Relaxed structures from a DFT study of the reaction NiCp(NO)* → Ni(Cp)* + NO* on Al/Ni-terminated NiAl(110) precovered with 4.3 C2H5 per nm²

They can include metastable forms and reference structures, such as a clean host or a free molecule. Learned potentials proposed many of the starting structures, and made any amorphous part.

A slab (Al32C8H20Ni32), relaxed in rev-vdW-DF2 with the first 32 atoms held:
92
Lattice="9.9787 0 0 -3.3262 9.408 0 0 0 25" pbc="T T F"
Ni 0 0 6
Al 2.495 0 6
Ni 4.989 0 6
Al 7.484 0 6
Al -0.832 2.352 6
Ni 1.663 2.352 6
Al 4.158 2.352 6
Ni 6.652 2.352 6
Ni -1.663 4.704 6
Al 0.832 4.704 6
Ni 3.326 4.704 6
Al 5.821 4.704 6
Al -2.495 7.056 6
Ni 0 7.056 6
Al 2.495 7.056 6
Ni 4.989 7.056 6
Al 0.832 1.176 8.037
Ni 3.326 1.176 8.037
Al 5.821 1.176 8.037
Ni 8.316 1.176 8.037
Ni 0 3.528 8.037
Al 2.495 3.528 8.037
Ni 4.989 3.528 8.037
Al 7.484 3.528 8.037
Al -0.832 5.88 8.037
Ni 1.663 5.88 8.037
Al 4.158 5.88 8.037
Ni 6.653 5.88 8.037
Ni -1.663 8.232 8.037
Al 0.832 8.232 8.037
Ni 3.326 8.232 8.037
Al 5.821 8.232 8.037
Ni 5.024 0.009 10.014
Al 0.842 4.681 10.025
Ni 3.333 4.704 10.009
Al 5.829 4.702 10.021
Al -2.481 7.033 10.046
Ni -0.023 7.012 10.04
Al 2.494 7.035 10.001
Ni 4.979 7.063 10.025
Al 7.524 0.019 10.051
Al -0.8 2.316 10.105
Ni 1.732 2.328 10.058
Al 4.194 2.341 10.051
Ni 8.31 4.662 10.106
Ni -3.264 9.354 10.081
Al -0.798 9.386 10.113
Ni 6.741 2.385 10.184
Ni 5.016 3.584 11.913
Ni 1.671 5.877 11.937
Ni 6.615 5.852 11.927
Ni 3.291 8.187 11.893
Ni 0.056 3.555 11.971
Al 0.857 8.211 12.009
Ni 8.354 1.095 12.117
Al 0.895 1.171 12.073
Ni 3.424 1.235 12.114
Al 5.82 1.157 12.108
Al 2.515 3.571 12.124
Ni -1.698 8.097 12.101
Al 5.79 8.22 12.128
Al -0.809 5.863 12.174
Al 4.144 5.886 12.162
Al 7.524 3.514 12.565
C 4.299 1.041 13.998
C -1.262 7.31 14.009
C 8.729 0.444 14.06
H 5.407 0.974 14.176
H -0.524 6.481 14.179
H 5.247 8.786 14.331
H 3.987 0.045 14.361
H -0.677 8.174 14.37
H 0.918 0.479 14.452
H 7.82 0.921 14.458
H 0.114 2.051 14.639
C 7.117 3.557 14.587
H 6.908 6.229 14.612
H 4.141 3.117 14.686
H 6.308 4.304 14.654
C -0.015 0.97 14.794
H 6.635 2.599 14.845
C 3.776 2.116 14.961
H 2.677 2.153 14.956
C -2.435 7.054 14.959
H 6.904 7.936 15.056
H -1.004 4.571 15.236
C 8.216 3.867 15.613
H -0.071 0.787 15.884
H 8.751 2.959 15.912
H 4.102 1.91 15.997
H -2.071 6.804 15.971
H 7.792 4.305 16.533
